| compound | symmetry | theory | result |
|---|---|---|---|
| GaNdO3 | P6_3cm | r2SCAN | formation energy from the elements -2.82 eV/atom |
| Ba2CuLiN2 | P4_2/mnm | r2SCAN+rVV10 | mean atomic volume 19.7 Å³/atom |